Computed values

Compound  System  Functional  Remark  Result
amorphous SiO2 with 4.1 Si-CH3 per nm²  surface Si atom (bonded to 3 O, and to O of the adsorbate; 1.5 Å below the adsorbate-free surface's top heavy atom) beside reacted O3 (split into CH3O (with CH3 from the slab, with no bond to the surface) and O2 (on C and Si)), coverage 0.69 per nm²  PBEsol ΔSCF on r2SCAN+rVV10 geometries  its lab check passed, but had no case like this; one small patch, and a learned potential made the glass; other products may be lower  silicon 2p3/2 ionisation energy referred to the adsorbate-free surface's vacuum level after calibration against a single measured line 107.70 eV; XPS chemical shift of Si 2p3/2 from the substrate component -0.13 eV
low-density amorphous structure of InGaZnO₄ at 5.24 grams per cubic centimetre  Ga atom (bonded to 4 O; 2.46 Å from the defect) at interstitial H (charge -1; as a hydroxyl; nearest metals Ga at 2.5 Å, Zn at 2.5 Å, In at 2.7 Å, Zn at 3.0 Å and In at 3.1 Å)  DFT-r2SCAN  such values missed their lab check; a learned potential made the glass; it may ionize in a larger cell; metals trap two of the electrons, and in HSE06 such forms are almost never as stable as charge +1; includes a lasting rearrangement of the glass  gallium-71 quadrupolar coupling C_Q -12.8 MHz; asymmetry η_Q of the quadrupole coupling tensor 0.70